Computed values

With DFT-HSE06, we obtain for orthorhombic GeSiCSn (I212121, No. 24) (+2% uniaxial strain along [010]) a calculated direct gap Eg,dir of 1.465 eV, a hole effective mass (harmonic mean over directions) of 0.474 m0, a strain energy of 3.471 meV atom⁻¹ and a σ_uniaxial (tensile > 0) of 3.174 GPa.